DFT results

Calculations on C10H17 (P-1) (scheme: MBD, parts: chains) with HSE06+MBD (on r²SCAN+D3's structures) yield an interchain Eb (HSE06+MBD) of 65 meV/Å.